Simulation summary

DFT-PBEsol gives monoclinic BrClI2In4 (Cm) (under 0.5 GPa pressure) (remark: without LO-TO splitting) a highest optical phonon frequency at Γ of 117 cm^-1. DFT (LDA) predicts that monoclinic Nb3W (P2/m) (remark: without LO-TO splitting) has a highest optical phonon frequency at Γ of 247 cm^-1. PET-MAD-S 1.6 (machine-learned potential) predicts that orthorhombic AsIn6P5 (C222) ((001) plane strained biaxially by -2.4%) (remark: without LO-TO splitting) has a highest optical phonon frequency at Γ of 335 cm^-1. DFT-PBEsol predicts that B2 AuZn ((001) plane strained biaxially by -2.4%) (remark: without LO-TO splitting) has a highest optical phonon frequency at Γ of 157 cm^-1.